{"formula": "non-crystalline SiO2 with 4.1 surface OH groups per square nanometer", "case": "reaction [C4H10O2Si]H* + MoO2Cl2 → [C4H10O2Si]MoO2Cl* + HCl at a full inhibitor layer of butyltrihydroxysilane (bound by Si(nBu)(OH)3 + H* → SiC4H11O2* + H2O; 2.8 per nm²), less one molecule per cell,, A = 1.45 nm², P = 10 Pa", "xc": "transition-state theory on rev-vdW-DF2//r²SCAN+rVV10", "remark": "not checked against measurements; an unconfirmed saddle; one patch of a glass that a learned potential made; the separated products may be too high; the slab has a lower form; with estimated vibrations", "log10(r_net / s⁻¹) per site at 250 °C, competing reactions neglected": 0.3, "log10(r_net / s⁻¹) per site at 400 °C, competing reactions neglected": 0.0, "log10(r_net / s⁻¹) per site at 550 °C, competing reactions neglected": -0.2}
{"formula": "amorphous In-Ga-Zn oxide (In:Ga:Zn = 3:1:1)", "case": "O atom (bonded to 4 In at 2.18 to 2.30 Å), defect-free, quenched sample 2", "xc": "LAK on r²SCAN geometries", "remark": "such values missed their lab check; a learned potential made the glass", "¹⁷O QCC (C_Q) [MHz]": 2.35}
{"formula": "amorphous InGaZnO4 cooled from the melt at 3 K/ps", "case": "Zn atom (bonded to 5 O at 2.00 to 2.12 Å), pristine structure from quench run 1", "xc": "r²SCAN with semicore states", "remark": "such values missed their lab check; a learned potential made the glass; the sign means little, as η is near 1", "QCC C_Q for Zn-67 [MHz]": 14.2}
{"formula": "PBr2⁺ formation from gas-phase PClBr2 (e⁻ + PClBr2 → PBr2⁺ + Cl + 2e⁻)", "xc": "CCSD(T)//ωB97X-D3(BJ)", "remark": "not checked against measurements", "thermodynamic threshold (T = 0 K) [eV]": 11.56}
{"formula": "gas-phase dissociative electron attachment e⁻ + SnCl2(NCMe) → SnCl(NCMe)⁻ (as loosely held pieces) + Cl", "case": "NCMe: acetonitrile", "xc": "CCSD(T)//ωB97X-D3(BJ)", "remark": "not checked against measurements", "thermodynamic threshold (T = 0 K) [eV]": 2.64}
{"formula": "m-Hf0.5Zr0.5O2 (space group P21/c) with substitutional Gd at 6.25% and Ga at 6.25% of cation sites plus charge-compensating vacancies at 3.12% of O sites", "case": "stress-free, Hf14Zr14Gd2Ga2O62 SQS supercell, one configuration", "xc": "DFT (LDA)", "remark": "not checked against measurements", "average ion-clamped dielectric constant ε∞": 5.00}
{"formula": "Ti5Al2C3", "sg": "R-3m, no. 166", "case": "relaxed using the r2SCAN functional", "xc": "HSE06 + Boltzmann transport with a constant relaxation time", "remark": "the same calculation in r2SCAN missed its lab check on Hall coefficients for a constant mean free path; so anisotropic that a polycrystal's value can lie far from the mean", "ordinary low-field Hall coefficient RH for B ∥ a at 295 K (negative for electrons) [×10⁻¹⁰ m³/C]": -6.18, "weak-field ordinary Hall constant at 295 K for a c-axis field (positive if hole-like) [×10⁻¹⁰ m³/C]": 1.91, "direction-averaged ordinary low-field Hall coefficient RH at 295 K (negative for electrons) [×10⁻¹⁰ m³/C]": -3.48}
{"formula": "calcium difluoride (CaF2)", "sg": "Fm-3m, no. 225", "case": "sulfur on the fluorine site", "xc": "DFT (r2SCAN)", "μ_S in the PAW sphere at defect charge state q = +2 [μ_B]": 0.50, "μ_S in the PAW sphere at defect charge state q = 0 [μ_B]": 0.51}